Calculated properties

## Al3 Cu1 Sb2 Te2 (P-4m2, tetragonal)
GGA-PBEsol results
elastic stiffness constant C13: 43.52 GPa
elastic stiffness constant C33: 79.36 GPa
elastic stiffness constant C44: 34.85 GPa
Poisson's ratio from the Hill-averaged bulk and shear moduli: 0.292
longitudinal sound velocity vl (polycrystalline): 4.378 km/s
shear sound speed (polycrystalline): 2.374 km/s

## Ag2 Ga1 S4 Sc1 (I-4, tetragonal)
GGA-PBEsol results
elastic stiffness constant C13: 63.56 GPa
elastic stiffness constant C33: 86.98 GPa
elastic stiffness constant C44: 15.63 GPa
Poisson's ratio from the Hill-averaged bulk and shear moduli: 0.409
longitudinal sound velocity vl (polycrystalline): 4.484 km/s
shear sound speed (polycrystalline): 1.757 km/s